Relaxed structures from a DFT study of the gas-phase ligand exchange Mo(CH2CHCH2)4 + SiH3N(CH3)2 → Mo(CH2CHCH2)3(N(CH3)2) + SiH3CH2CHCH2

They can include metastable forms and fragments. Learned potentials proposed many of the starting structures.

A free molecule (11 C, 21 H, 1 Mo and 1 N atoms, singlet), relaxed in ωB97X-D3(BJ):
34
pbc="F F F"
Mo -0.285 0.194 -0.094
C -0.62 2.46 0.304
H -0.923 2.92 -0.637
H -1.219 2.761 1.168
C 0.717 2.103 0.555
H 1.019 2.062 1.601
C 1.531 1.548 -0.453
H 2.504 1.148 -0.158
H 1.508 1.954 -1.466
C -2.457 0.518 0.584
H -2.286 0.452 1.666
H -3.05 1.372 0.254
C -2.426 -0.651 -0.186
H -2.898 -0.639 -1.172
C -1.564 -1.695 0.197
H -1.469 -1.924 1.262
H -1.461 -2.551 -0.477
C 0.691 -0.892 -1.825
H 0.745 -1.982 -1.753
H 1.641 -0.403 -2.041
C -0.53 -0.342 -2.285
H -1.357 -1.034 -2.463
C -0.791 1.035 -2.238
H -0.032 1.771 -2.505
H -1.822 1.356 -2.423
C 1.105 -2.219 1.224
H 2.12 -2.473 0.862
H 0.395 -2.745 0.584
H 1.02 -2.624 2.251
N 0.915 -0.766 1.215
C 2.075 -0.265 1.949
H 2.042 0.806 2.157
H 2.141 -0.776 2.927
H 3.022 -0.479 1.416
